o-hafnium dioxide (Pca21, orthorhombic), C_O-Zr_Hf associate, charge +1, spin 1/2, on the O site with 4 Hf at a mean 2.18 Å, about C1 symmetry, nucleus: Hf with 6 O at 2.05 to 2.24 Å and 1 C at 2.36 Å, 2.36 Å from the atom with the most spin; r²SCAN on HSE06 geometries (remark: the electron may be partly the host's own); Voronoi spin population of the atom 0.053 electrons